Calculated properties

Within hybrid DFT (HSE06), GaAl$_3$BAs$_5$ in #160 (+1.5% (0001) biaxial strain, out-of-plane dimension fixed) is found to have a calculated minimum direct band gap of 0.846 eV, a ΔE vs. the undeformed cell of 5.532 meV per atom and a mean in-plane normal stress in the tension-positive convention of 2.712 GPa.

Within hybrid DFT (HSE06), CoB in #62 (remark: without LO-TO splitting) is found to have a highest-frequency Γ mode without LO–TO splitting of 729 cm⁻¹.

Within BEEF-vdW, LaYPdGa in #38 is found to have a cell volume per atom of 25.6 Å³/atom.

Within DFT-PBEsol, IrCu$_2$Zn in #139 is found to have a density of states within about 0.2 eV of the Fermi energy of 0.605 states/eV per atom, a mean carrier speed at the Fermi energy of 3.957 10⁵ m/s, a G$_{Hill}$ of 54.19 GPa, a Hill Young's modulus E$_H$ of 149.0 GPa, an elastic tensor component C$_{11}$ of 239.7 GPa and an elastic tensor component C$_{12}$ of 175.1 GPa.